Calculated properties

Formula  Case  Functional  Remark  Estimated outward kinetic energy of the ejected SiClO(OH) after a recoil of 18.82 eV [eV]  Estimated outward kinetic energy of the ejected SiClO(OH) after a recoil of 19.86 eV [eV]
rearranged amorphous SiO2 with OH, then modified by adding 1.4 HCl per nm²  recoil ejection of SiCl(OH) from the surface, center-of-mass impulse on SiCl(OH) along the outward normal, with its Si atom 2.65 Å below the highest atom and 2 Si-O bonds to the substrate, cell area 1.45 nm², T = 0 K  r2SCAN molecular dynamics  not checked against measurements; a learned potential made the glass  1.16  2.24